Y2BiTeO8 [Cmmm] was studied in r²SCAN, where its electronic density of states at the Fermi level N(EF) equals 0.14 per eV per atom.